Simulation summary

At the AM05 level, Au substituting for Pd in BaLaPd2Ga2 in P-3m1 (1 in 8) (remark: doubtful: it includes the strain energy of another functional's geometry) shows a ΔE_sub of 0.0 eV.